Computed values

When TiN-gated GaN with a 10-monolayer nitride barrier (layer sequence 8×Al, 2×Ga) and In in channel monolayer 2 at strain ε = −1% is calculated with LDA (remark: planes in order from the GaN), the sheet carrier density ns is 15.7 10¹²/cm², the averaged barrier height φ_avg is 2.02 eV, the minimum rumpling of a nitride plane is 0.56 angstrom, the depth of the two-dimensional electron gas is 3.49 angstrom and the energy spacing of the quantised sub-bands is 0.932 eV.

We ran GGA-PBEsol on NbN on nitride planes Al·Al·Al·Al·Ga·Al·Al·Al·Al·Al·Ga·Al on GaN at −1.3% strain, In in channel plane 2 (remark: planes in order from the GaN) and found that its sheet carrier density ns is 22.5 10¹²/cm², its averaged barrier height φ_avg is 1.54 eV, its minimum rumpling of a nitride plane is 0.57 angstrom, its depth of the two-dimensional electron gas is 3.59 angstrom and its energy spacing of the quantised sub-bands is 0.970 eV.